Within DFT (PBEsol), a sheet of Mo2Se2STe (remark: doubtful) is found to have an ionization potential of 4.96 eV.